The etch step (*O)2SiF2 + HF(g) + iPrOH(g) → (*O)SiF3 + *OH + CH3(CH(CH3)(OH))(g) (HF breaking the Si-O back bond, with iPrOH as the proton's relay; once the site has reacted with 1 HF) on a-SiO2 (4.1 OH/nm²) (fourfold-coordinated Si, initially 1.57/1.58 Å from its F neighbors and 1.60/1.61 Å from its O neighbors, 1.61 Å bond dissociates, 1.45 nm² simulation cell) was studied in rev-vdW-DF2//r2SCAN+rVV10 (remark: not checked against measurements; one patch of a glass that a learned potential made; one site of one small amorphous model; the surface is metastable, as it has a lower form), where its E_coads (both molecules before reaction, negative when bound) equals -1.48 eV, its ΣE(isolated products) − ΣE(isolated reactants) equals -0.59 eV, its energy change on forming the adsorbed products from the separated reactants equals -1.27 eV and its desorption energy E_des of the volatile product equals 0.67 eV.